DFT results

[derived from AMSET without the carriers' screening of phonons (r2SCAN's bands fitted to HSE06's, with spin-orbit coupling), and from the phonons' Boltzmann equation (r2SCAN)] half-Heusler ZrCoSb: p-type zT_max at 600 K with κ_lat extrapolated from 300 K = 0.358